DFT results

Crystal	Space group	System	Functional	Remark	Result
4H-SiC	-	Mg_Si-O_C associate, 4H polytype, charge +1, spin 1/2, on the hexagonal site of C and the quasi-cubic site of Si, about C1 symmetry, nucleus: C with 4 Si at 1.88 to 1.90 Å, 2.89 Å from the atom with the most spin, the higher in isotropic coupling's size of 2 such	HSE	-	isotropic ¹³C hyperfine coupling constant 13.9 MHz; dipolar part of the ¹³C hyperfine interaction, (A∥ − A_iso)/2 6.58 MHz; local spin population from Voronoi analysis 0.059 electrons; integrated s spin density inside the atomic PAW sphere 0.003 electrons; PAW-sphere p spin population of the atom 0.035 electrons
C	Fd-3m	Sn on C's site next to a vacancy of C, charge -1, spin 1/2, about C2h symmetry, nucleus: C with 4 C at 1.54 to 1.55 Å, 2.41 Å from the atom with the most spin, mean of 4 alike	PBEsol on HSE06 geometries	not a gapped ground state in this method	isotropic ¹³C hyperfine coupling constant 7.94 MHz; dipolar part of the ¹³C hyperfine interaction, (A∥ − A_iso)/2 1.40 MHz; local spin population from Voronoi analysis 0.010 electrons